crystal  theory  remark  log10 of the forward reaction rate per site in s⁻¹ at unit coverages and 200 °C  log10 of the forward reaction rate per site in s⁻¹ at unit coverages and 300 °C  log10 of the forward reaction rate per site in s⁻¹ at unit coverages and 400 °C  log10 of the reverse rate coefficient in s⁻¹ per surface site at 300 °C, for unit coverages of the reacting species
step in which adsorbed CH₃NC(CH₃)NC and adsorbed O react to give adsorbed CH₂NC(CH₃)NC and adsorbed OH on Ru(101̄5)  harmonic transition-state theory on rev-vdW-DF2  this method missed its lab check on barriers  -1.7  0.8  2.6  0.5